First-principles data

At the HSE06 level, a neutral selenium vacancy in CaLaSe2 [I41/amd, #141] (simulation box of 32 atoms) shows a density of states within about 0.4 eV of the Fermi level of 0.343 states/eV per atom. At the r2SCAN level, the Ru2NiAl2(110) surface [I4mm, #107] (6.2-Å-thick slab) shows a density of states within about 0.2 eV of the Fermi level of 1.001 states/eV per atom. According to r2SCAN, a neutral calcium-on-iron antisite in CaFeO2Cl [C2/m, #12] (simulation box of 30 atoms) (remark: not the ground state) has a net spin moment of the cell of 24 μB and a largest spin moment on one atom of 3.923 μB. According to HISS, a thin film exposing the (001) face of Sc2ZrN3 (~10 Å thick ({110} of the parent cubic lattice)) has a work function of 2.14 eV. At the PBEsol level, a neutral thulium vacancy in TmIr2 [Fd-3m, #227] (simulation box of 24 atoms) shows a density of states within about 0.4 eV of the Fermi level of 2.699 states/eV per atom, a spin polarisation near the Fermi level of -68.85 %, a net spin moment of the cell of 12.15 μB and a largest spin moment on one atom of 1.508 μB. According to optB88-vdW, the KAuC2(110) surface [P4/mmm, #123] (6.0-Å-thick slab) (remark: doubtful: it includes the strain energy of another functional's geometry) has a surface energy of 0.26 J/m2. According to r2SCAN, the Sc2S3(001) surface [Fddd, #70] (10.9-Å-thick slab) has a surface energy of 0.59 J/m2. According to PBEsol, MgHf2Ir3 [P4/mmm, #123] has a bulk modulus of 175 GPa. According to HSE12s, LaCoRhPt3 [Imma] (remark: not the ground state) has a calculated band gap of 0.00 eV. At the r2SCAN level, a tin-for-gallium substitution (9-fold site) in CaAg6Ga4 [P-6m2, #187] (1 in every 12 substituted) shows a lattice constant a of 7.458 Å, a lattice constant c of 4.347 Å, a mean distance from the doped site to its 9 nearest neighbours of 2.835 Å and a change in volume per atom of 1.851 %. At the r2SCAN level, a 2D slab of CrPO5 shows an electron affinity of 5.67 eV. At the HSE06+D3 level, a sheet of HgPtCl6 [C2/m] (1 layer) shows a calculated smallest direct gap of 2.485 eV. At the HSE03 level, the Al2Se3(110) surface [Imm2, #44] (7.3-Å-thick slab) shows an ionization potential of 6.77 eV. According to PBEsol, Ni6MnFe5 [Cm, #8] has a volume of 10.9 Å³/atom. According to rVV10, the Mg5Se4Te(100) surface [I-4m2, #119] (6.4-Å-thick slab) has an ionization potential of 5.45 eV. At the r2SCAN+SOC level, the TaVW4(110) surface [P4/mmm, #123] (4.4-Å-thick slab) shows a density of states within about 0.2 eV of the Fermi level of 1.206 states/eV per atom. At the r2SCAN+SOC level, the BaSr3Zn2(110) surface [P4mm, #99] (5.5-Å-thick slab) (remark: doubtful) shows a density of states within about 0.2 eV of the Fermi level of 0.970 states/eV per atom. According to LDA, the (10-10) surface of Ba2NF [R-3m] (8.0 Å film) has a work function of 0.72 eV. At the LDA level, Ti2NbCN2 [I4/mmm, #139] shows a calculated band gap of 0.00 eV. According to MACE-MPA-0 (machine-learned potential), the (101) surface of Ta5Rh4Pd [P4/mmm] (11.2 Å film) has a surface energy of 2.44 J/m2. According to HSE06, NaLiRaSnSe4 [I-4, #82] has an electron effective mass of 0.27 m_e. At the MACE-MPA-0 (machine-learned potential) level, the Co3NiCu3(11-20) surface [R3m, #160] (6.2-Å-thick slab) shows a surface energy of 2.04 J/m2. At the SevenNet-l3i5 (machine-learned potential) level, FeCoPt2O6 [Cmmm, #65] shows a transverse speed of sound in a polycrystal of 2.444 km/s and an elastic Debye temperature of 369.7 K. According to SCAN+rVV10, the RaO(110) surface [Fm-3m, #225] (4.0-Å-thick slab) (remark: doubtful: it includes the strain energy of another functional's geometry) has a surface energy of 0.55 J/m2. According to r2SCAN, Ag2MnCr2S6 [C2/m] has a shortest distance between two atoms of 2.355 Å. According to HSE06, a thin film exposing the (100) face of HfWTi2O8 (thickness ≈ 10 Å, indexed as {100} in the underlying tetragonal cell) (remark: doubtful) has an ionization potential of 5.32 eV. According to r2SCAN, Pd6ZnBi [P4/mmm, #123] has a density of states within about 0.4 eV of the Fermi level of 0.647 states/eV per atom. According to PBEsol, a silver-for-mercury substitution (site 1 of 3) in Cd5Hg3Se4Te4 [Pm, #6] (1 in every 6 substituted) has a substitution energy of 0.65 eV. According to PBEsol, Ag2ZnAsSe2S2 [C2, #5] has a formation energy of -0.16 eV/atom. At the PBEsol level, a neutral copper vacancy in CuSeO4 [C2/c, #15] (simulation box of 36 atoms) shows a net spin moment of the cell of 3 μB and a largest spin moment on one atom of 0.531 μB. According to PBEsol, Sc6SnGeS4 [C2/m, #12] has a calculated band gap of 0.00 eV. According to r2SCAN, a thin film exposing the (010) face of Ba3Cu2O5 (around 8 Å in thickness, indices relative to the ordered structure's axes, outermost Ba exchanged for Pb) has a magnetic moment of 0.10 μB/atom.